With PBEsol, we obtain for GeSi3C4 (P3m1) (-0.5% biaxial strain in the (0001) plane) a cell length a of 3.099 Å, a cell length c of 10.21 Å, a crystal density of 4.008 g/cm^3, a mean distance to the closest neighbouring atom of 1.891 Å, a shortest Ge nearest-neighbour distance of 1.924 Å and a first-shell Ge bond distance (max.) of 1.988 Å.
With PBEsol, we obtain for InFeNAs (P3m1) (remark: doubtful) a ⟨vF⟩ of 5.597 10⁵ m/s.
With WC, we obtain for Ba3Hf3Al2 (P-4m2) (at 6 GPa) a DOS within ~0.2 eV of EF of 1.144 states/eV per atom.
With PET-MAD-S 1.6 (machine-learned potential), we obtain for ordered In0.5Ga0.5N (P3m1) (+0.75% uniaxial strain along [1-100]) a volume of 13.5 Å³/atom.
Calculations on ordered Ge0.25Si0.75 (R3m) (-1.2% biaxial strain in the (0001) plane) with GFN1-xTB (tight binding) yield a softest optical mode frequency at q = 0 (negative if unstable) of 78.53 cm-1.
Calculations on ilmenite cadmium metastannate (-0.5% biaxial strain in the (0001) plane) with PBEsol yield a calculated Eg (direct) of 1.184 eV. In the lab, unstrained CdSnO3 (ilmenite, R-3) shows a band gap of 3.07 eV.
Calculations on Rb2Ba3Sr3 (R3m) with PBE yield a formation energy from the elements of 0.13 eV/atom.
With PBE, we obtain for K2SbNbO6 (Fm-3m) a softest optical mode frequency at q = 0 (negative if unstable) of 146.2 cm-1, a mean clamped-ion dielectric constant of 4.923, an isotropically averaged refractive index n(λ → ∞) of 2.219 and an optical anisotropy Δn (ne − no) of 0.000.